DFT results

MACE-MPA-0 (machine-learned potential) run on In3Se4 (110) surface [C2/m], 11.4 Å film finished: surface energy = 0.1 J/m2
HSE12 run on Ta12Cr (10-11) surface [R-3m], 4.6 Å film (remark: doubtful: it includes the strain energy of another functional's geometry) finished: surface energy = 2.7 J/m2
PET-MAD-S 1.6 (machine-learned potential) run on Rh3PtAl4 (110) surface [P4/mmm], 6.2 Å film finished: surface energy = 1.8 J/m2
r²SCAN run on LuYO4 (010) surface [Cm], 3.6 Å film finished: surface energy = 1.4 J/m2
r²SCAN run on HfV3C4 (11-20) surface [R-3m], 6.0 Å film finished: surface energy = 3.1 J/m2
PET-MAD-S 1.6 (machine-learned potential) run on CdHgTe2 (001) surface [Pnma], 6.0 Å film finished: surface energy = 0.3 J/m2
GGA-PBEsol run on MgYAl [P-62m], (10-10) surface, 12.6 Å film finished: surface energy = 1.4 J/m2
HISS run on TiCo [Pnma], (100) surface, 13.0 Å film (remark: doubtful: it includes the strain energy of another functional's geometry) finished: surface energy = 2.6 J/m2
r2SCAN+D3(BJ) run on LaIr2Al2 (100) surface [P4/nmm], 8.5 Å film finished: surface energy = 1.9 J/m2
r²SCAN run on Ta5NbW6 [Immm], (001) surface, 6.8 Å film finished: surface energy = 3.2 J/m2
PET-OMat-S (machine-learned potential) run on Co4PtNi8 (100) surface [C2/m], 7.8 Å film finished: surface energy = 2.4 J/m2
r²SCAN run on TiRhAs [P-62m], (10-10) surface, 5.6 Å film finished: surface energy = 2.0 J/m2
optPBE-vdW run on MnCu4In (10-10) surface [P63mc], 12.7 Å film (remark: doubtful: it includes the strain energy of another functional's geometry) finished: surface energy = 1.2 J/m2
r²SCAN run on NbRh (100) surface [Pmma], 6.8 Å film finished: surface energy = 2.4 J/m2
GGA-PBEsol run on CaZnAs (010) surface [C2/m], 6.3 Å film finished: surface energy = 0.7 J/m2
r2SCAN+SOC run on SrCuGaN (100) surface [P4/nmm], 15.0 Å film (remark: doubtful: it includes the strain energy of another functional's geometry) finished: surface energy = 1.0 J/m2
r²SCAN run on L12 TaRh3 (111) surface [Pm-3m], 13.3 Å film finished: surface energy = 2.6 J/m2
HSE run on Hf3Ge2 [P4/mbm], (101) surface, 9.7 Å film (remark: doubtful: it includes the strain energy of another functional's geometry) finished: surface energy = 2.3 J/m2
MACE-MPA-0 (machine-learned potential) run on LiScSi2O6 pyroxene (001) surface [C2/c], 7.5 Å film finished: surface energy = 1.4 J/m2
r2SCAN+SOC run on LaIrSn (10-10) surface [P-62m], 6.4 Å film (remark: doubtful: it includes the strain energy of another functional's geometry) finished: surface energy = 1.1 J/m2
GGA-PBEsol run on Ti5Si (100) surface [Cmmm], 7.8 Å film finished: surface energy = 1.9 J/m2
HISS run on Rb2CdSnTe4 (100) surface [I-42m], 8.8 Å film (remark: doubtful: it includes the strain energy of another functional's geometry) finished: surface energy = 0.2 J/m2
PBEsol+D3(BJ) run on MgAl2GeN4 (100) surface [I-42m], 11.3 Å film (remark: doubtful: it includes the strain energy of another functional's geometry) finished: surface energy = 4.1 J/m2
GGA-PBEsol run on Ca2BiF (001) surface [P4/nmm], 8.8 Å film finished: surface energy = 0.5 J/m2
HSE12s run on Fe9Ge [C2/m], (010) surface, 6.0 Å film (remark: doubtful: it includes the strain energy of another functional's geometry) finished: surface energy = 1.6 J/m2
optB86b-vdW run on Fe2CoAl [F-43m], (110) surface, 9.9 Å film (remark: doubtful: it includes the strain energy of another functional's geometry) finished: surface energy = 2.6 J/m2
HSE run on SrMg2Zn2 (100) surface [I4/mmm], 8.8 Å film (remark: doubtful: it includes the strain energy of another functional's geometry) finished: surface energy = 0.8 J/m2
SCAN+rVV10 run on wolframite-type nickel(II) tungstate (110) surface, 10.6 Å film (remark: not the ground state; doubtful: it includes the strain energy of another functional's geometry) finished: surface energy = 1.2 J/m2
r²SCAN run on Pt3Cu (10-10) surface [R-3m], 6.3 Å film finished: surface energy = 1.9 J/m2
r2SCAN+SOC run on Ca6Pt5Au (001) surface [Immm], 22.0 Å film (remark: doubtful: it includes the strain energy of another functional's geometry) finished: surface energy = 0.9 J/m2
HISS run on W2CoNi (010) surface [C2/m], 8.3 Å film (remark: doubtful: it includes the strain energy of another functional's geometry) finished: surface energy = 2.7 J/m2
r2SCAN+SOC run on TiSnS3Se (110) surface [Imm2], 15.1 Å film (remark: doubtful: it includes the strain energy of another functional's geometry) finished: surface energy = 0.3 J/m2